First-principles data

According to r²SCAN, interstitial K in HfSiO4 (space group I41/amd) (in the lowest form on its migration path) (remark: not checked against measurements) has a lowest diagonal component of the elastic dipole tensor in its principal axes, for charge state +1 and a Fermi level at the valence band edge (positive if it swells the crystal) of 8.3 eV, a P2 (principal elastic dipole components ordered P1 ≤ P2 ≤ P3, positive = expansive), q = +1, EF = E_VBM of 25.2 eV and a largest principal elastic dipole component, q = +1, Fermi level referenced to and set at the VBM (positive sign for lattice dilation) of 27.1 eV.
At the DD-r2SCAN level, the Zr–Fe complex (Zr_{Ga}–Fe_{Ga}) in β-Ga2O3 (space group C2/m) (global-minimum configuration found for each charge state) (remark: the supercell may bias an open shell's anisotropy; not checked against measurements) shows a lowest diagonal component of the elastic dipole tensor in its principal axes, for charge state +1 and a Fermi level at the valence band edge (positive if it swells the crystal) of 11.7 eV, a P2 (principal elastic dipole components ordered P1 ≤ P2 ≤ P3, positive = expansive), q = +1, EF = E_VBM of 13.4 eV and a largest principal elastic dipole component, q = +1, Fermi level referenced to and set at the VBM (positive sign for lattice dilation) of 14.0 eV.
At the HSE level, the Si–Si complex (Si_{Zr}–Si_{Zr}) in monoclinic ZrO2 (space group P2_1/c) (global-minimum configuration found for each charge state) (remark: the supercell may bias an open shell's anisotropy; not checked against measurements) shows a lowest diagonal component of the elastic dipole tensor in its principal axes, for charge state +1 and a Fermi level at the valence band edge (positive if it swells the crystal) of -24.6 eV, a P2 (principal elastic dipole components ordered P1 ≤ P2 ≤ P3, positive = expansive), q = +1, EF = E_VBM of -6.2 eV and a largest principal elastic dipole component, q = +1, Fermi level referenced to and set at the VBM (positive sign for lattice dilation) of 1.2 eV.
According to HSE, interstitial Hf in wurtzite BeO (space group P63mc) (in the lowest form on its migration path) (remark: a rival form or path lies close; not checked against measurements) has a lowest diagonal component of the elastic dipole tensor in its principal axes, for charge state +2 and a Fermi level at the valence band edge (positive if it swells the crystal) of 30.0 eV, a P2 (principal elastic dipole components ordered P1 ≤ P2 ≤ P3, positive = expansive), q = +2, EF = E_VBM of 32.4 eV and a largest principal elastic dipole component, q = +2, Fermi level referenced to and set at the VBM (positive sign for lattice dilation) of 43.0 eV.
According to HSE, an interstitial Cr atom in Mg1 O1 (at the global minimum of its migration energy profile) (remark: the supercell may bias an open shell's anisotropy; not checked against measurements) has a lowest diagonal component of the elastic dipole tensor in its principal axes, for charge state +1 and a Fermi level at the valence band edge (positive if it swells the crystal) of 19.3 eV, a P2 (principal elastic dipole components ordered P1 ≤ P2 ≤ P3, positive = expansive), q = +1, EF = E_VBM of 33.5 eV and a largest principal elastic dipole component, q = +1, Fermi level referenced to and set at the VBM (positive sign for lattice dilation) of 34.7 eV.
At the HSE level, the Cr–In complex (Cr_{i}–In_{Si}) in Si (global-minimum configuration found for each charge state) shows a lowest principal value of the force dipole tensor at defect charge q = 0 (positive when it dilates the crystal) of 10.6 eV, a middle principal value of the elastic dipole tensor Pij at q = 0 (positive = expands the crystal) of 10.6 eV and a maximum eigenvalue of the elastic dipole tensor Pij for q = 0 (positive = expansive) of 13.6 eV.
At the DD-r2SCAN level, Zr on La's site next to interstitial O in hexagonal La2O3 (space group P-3m1) (in its lowest form at each charge) (remark: not checked against measurements) shows a lowest diagonal component of the elastic dipole tensor in its principal axes, for charge state +1 and a Fermi level at the valence band edge (positive if it swells the crystal) of -4.4 eV, a P2 (principal elastic dipole components ordered P1 ≤ P2 ≤ P3, positive = expansive), q = +1, EF = E_VBM of -1.6 eV and a largest principal elastic dipole component, q = +1, Fermi level referenced to and set at the VBM (positive sign for lattice dilation) of 8.4 eV.
According to DD-r2SCAN, S on C's site next to a vacancy of Si in 4H-SiC (space group P63mc) (in its lowest form at each charge) (remark: the spin is unsure; not checked against measurements) has a lowest principal value of the force dipole tensor at defect charge q = 0 (positive when it dilates the crystal) of 9.6 eV, a middle principal value of the elastic dipole tensor Pij at q = 0 (positive = expands the crystal) of 12.1 eV and a maximum eigenvalue of the elastic dipole tensor Pij for q = 0 (positive = expansive) of 12.1 eV.
According to HSE, Si on Al's site next to Zn on Al's site in wurtzite AlN (space group P63mc) (in its lowest form at each charge) (remark: not checked against measurements) has a lowest diagonal component of the elastic dipole tensor in its principal axes, for charge state +1 and a Fermi level at the valence band edge (positive if it swells the crystal) of -1.6 eV, a P2 (principal elastic dipole components ordered P1 ≤ P2 ≤ P3, positive = expansive), q = +1, EF = E_VBM of -0.8 eV and a largest principal elastic dipole component, q = +1, Fermi level referenced to and set at the VBM (positive sign for lattice dilation) of 3.8 eV.
At the GGA-PBEsol level, an interstitial N atom in cubic BAs (space group F-43m) (at the global minimum of its migration energy profile) (remark: not checked against measurements) shows a lowest diagonal component of the elastic dipole tensor in its principal axes, for charge state +1 and a Fermi level at the valence band edge (positive if it swells the crystal) of 2.7 eV, a P2 (principal elastic dipole components ordered P1 ≤ P2 ≤ P3, positive = expansive), q = +1, EF = E_VBM of 8.3 eV and a largest principal elastic dipole component, q = +1, Fermi level referenced to and set at the VBM (positive sign for lattice dilation) of 22.4 eV.
At the r²SCAN level, the H–Se complex (H_{i}–Se_{P}) in In1 P1 (global-minimum configuration found for each charge state) shows a lowest principal value of the force dipole tensor at defect charge q = 0 (positive when it dilates the crystal) of 4.3 eV, a middle principal value of the elastic dipole tensor Pij at q = 0 (positive = expands the crystal) of 4.3 eV and a maximum eigenvalue of the elastic dipole tensor Pij for q = 0 (positive = expansive) of 4.6 eV.
At the DD-r2SCAN level, the Y–La complex (Y_{Hf}–La_{Zr}) in ordered Hf0.5Zr0.5O2 (space group Pc) (chemically ordered alloy, most stable configuration at every charge state) (remark: the pair may not be bound; not checked against measurements) shows a lowest diagonal component of the elastic dipole tensor in its principal axes, for charge state -2 and a Fermi level at the valence band edge (positive if it swells the crystal) of 23.6 eV, a P2 (principal elastic dipole components ordered P1 ≤ P2 ≤ P3, positive = expansive), q = -2, EF = E_VBM of 30.0 eV and a largest principal elastic dipole component, q = -2, Fermi level referenced to and set at the VBM (positive sign for lattice dilation) of 40.8 eV.
At the r²SCAN level, the vacancy–Si complex (Va_{As}–Si_{Al}) in Al1 As1 (global-minimum configuration found for each charge state) (remark: not checked against measurements) shows a lowest diagonal component of the elastic dipole tensor in its principal axes, for charge state -1 and a Fermi level at the valence band edge (positive if it swells the crystal) of -24.3 eV, a P2 (principal elastic dipole components ordered P1 ≤ P2 ≤ P3, positive = expansive), q = -1, EF = E_VBM of -10.5 eV and a largest principal elastic dipole component, q = -1, Fermi level referenced to and set at the VBM (positive sign for lattice dilation) of -3.3 eV.
According to DD-r2SCAN, the C–C complex (C_{Si}–C_{Si}) in quartz (SiO2) (space group P3_221) (global-minimum configuration found for each charge state) (remark: the supercell may bias an open shell's anisotropy; not checked against measurements) has a lowest diagonal component of the elastic dipole tensor in its principal axes, for charge state +1 and a Fermi level at the valence band edge (positive if it swells the crystal) of -10.8 eV, a P2 (principal elastic dipole components ordered P1 ≤ P2 ≤ P3, positive = expansive), q = +1, EF = E_VBM of -4.1 eV and a largest principal elastic dipole component, q = +1, Fermi level referenced to and set at the VBM (positive sign for lattice dilation) of -0.3 eV.
According to DD-r2SCAN, the Si–Mg complex (Si_{In}–Mg_{In}) in bixbyite In2O3 (global-minimum configuration found for each charge state) (remark: not checked against measurements) has a lowest principal value of the force dipole tensor at defect charge q = 0 (positive when it dilates the crystal) of -17.6 eV, a middle principal value of the elastic dipole tensor Pij at q = 0 (positive = expands the crystal) of -14.1 eV and a maximum eigenvalue of the elastic dipole tensor Pij for q = 0 (positive = expansive) of -9.5 eV.
According to DD-r2SCAN, C on As's site next to C on As's site in CuAu-I ordered InGaAs2 (space group P-4m2) (an ordered alloy, in its lowest form at each charge) (remark: the pair may not be bound; not checked against measurements) has a lowest diagonal component of the elastic dipole tensor in its principal axes, for charge state -2 and a Fermi level at the valence band edge (positive if it swells the crystal) of -26.4 eV, a P2 (principal elastic dipole components ordered P1 ≤ P2 ≤ P3, positive = expansive), q = -2, EF = E_VBM of -24.0 eV and a largest principal elastic dipole component, q = -2, Fermi level referenced to and set at the VBM (positive sign for lattice dilation) of -19.4 eV.
According to r²SCAN, C on N's site next to a vacancy of N in BN (space group F-43m) (in the lowest form on its migration path) (remark: not checked against measurements) has a lowest principal value of the force dipole tensor at defect charge q = 0 (positive when it dilates the crystal) of 0.4 eV, a middle principal value of the elastic dipole tensor Pij at q = 0 (positive = expands the crystal) of 1.5 eV and a maximum eigenvalue of the elastic dipole tensor Pij for q = 0 (positive = expansive) of 4.7 eV.
At the r²SCAN level, the Al–Al complex (Al_{Ge}–Al_{Ge}) in hexagonal GeO2 (global-minimum configuration found for each charge state) (remark: the pair may not be bound; not checked against measurements) shows a lowest diagonal component of the elastic dipole tensor in its principal axes, for charge state -2 and a Fermi level at the valence band edge (positive if it swells the crystal) of -2.1 eV, a P2 (principal elastic dipole components ordered P1 ≤ P2 ≤ P3, positive = expansive), q = -2, EF = E_VBM of 1.2 eV and a largest principal elastic dipole component, q = -2, Fermi level referenced to and set at the VBM (positive sign for lattice dilation) of 1.8 eV.
According to DD-r2SCAN, the Si–Nb complex (Si_{Hf}–Nb_{Hf}) in baddeleyite-type HfO2 (global-minimum configuration found for each charge state) (remark: the supercell may bias an open shell's anisotropy; not checked against measurements) has a lowest diagonal component of the elastic dipole tensor in its principal axes, for charge state -1 and a Fermi level at the valence band edge (positive if it swells the crystal) of -20.6 eV, a P2 (principal elastic dipole components ordered P1 ≤ P2 ≤ P3, positive = expansive), q = -1, EF = E_VBM of -4.7 eV and a largest principal elastic dipole component, q = -1, Fermi level referenced to and set at the VBM (positive sign for lattice dilation) of 3.5 eV.
According to GGA-PBEsol, an interstitial Mn atom in cubic Y2O3 (space group Ia-3) (at the global minimum of its migration energy profile) (remark: depends on the cell's size; a rival form or path lies close; the supercell may bias an open shell's anisotropy; not checked against measurements) has a lowest diagonal component of the elastic dipole tensor in its principal axes, for charge state +3 and a Fermi level at the valence band edge (positive if it swells the crystal) of 7.4 eV, a P2 (principal elastic dipole components ordered P1 ≤ P2 ≤ P3, positive = expansive), q = +3, EF = E_VBM of 14.1 eV and a largest principal elastic dipole component, q = +3, Fermi level referenced to and set at the VBM (positive sign for lattice dilation) of 15.7 eV.
At the r²SCAN level, the vacancy–P complex (Va_{Si}–P_{Si}) in zircon (ZrSiO4) (global-minimum configuration found for each charge state) (remark: not checked against measurements) shows a lowest diagonal component of the elastic dipole tensor in its principal axes, for charge state -3 and a Fermi level at the valence band edge (positive if it swells the crystal) of 13.6 eV, a P2 (principal elastic dipole components ordered P1 ≤ P2 ≤ P3, positive = expansive), q = -3, EF = E_VBM of 13.9 eV and a largest principal elastic dipole component, q = -3, Fermi level referenced to and set at the VBM (positive sign for lattice dilation) of 19.4 eV.
According to DD-r2SCAN, an interstitial C atom in α-Al2O3 (global-minimum configuration found for each charge state) (remark: a doubtful state; the supercell may bias an open shell's anisotropy; not checked against measurements) has a lowest diagonal component of the elastic dipole tensor in its principal axes, for charge state -1 and a Fermi level at the valence band edge (positive if it swells the crystal) of 9.3 eV, a P2 (principal elastic dipole components ordered P1 ≤ P2 ≤ P3, positive = expansive), q = -1, EF = E_VBM of 21.2 eV and a largest principal elastic dipole component, q = -1, Fermi level referenced to and set at the VBM (positive sign for lattice dilation) of 33.0 eV.
At the HSE level, As on N's site next to Zn on Ga's site in wurtzite GaN (space group P63mc) (in its lowest form at each charge) (remark: not checked against measurements) shows a lowest diagonal component of the elastic dipole tensor in its principal axes, for charge state -1 and a Fermi level at the valence band edge (positive if it swells the crystal) of 21.2 eV, a P2 (principal elastic dipole components ordered P1 ≤ P2 ≤ P3, positive = expansive), q = -1, EF = E_VBM of 21.9 eV and a largest principal elastic dipole component, q = -1, Fermi level referenced to and set at the VBM (positive sign for lattice dilation) of 25.1 eV.
According to HSE, the N–Ge complex (N_{C}–Ge_{C}) in C (space group Fd-3m) (global-minimum configuration found for each charge state) has a lowest diagonal component of the elastic dipole tensor in its principal axes, for charge state -1 and a Fermi level at the valence band edge (positive if it swells the crystal) of 16.1 eV, a P2 (principal elastic dipole components ordered P1 ≤ P2 ≤ P3, positive = expansive), q = -1, EF = E_VBM of 31.8 eV and a largest principal elastic dipole component, q = -1, Fermi level referenced to and set at the VBM (positive sign for lattice dilation) of 64.6 eV.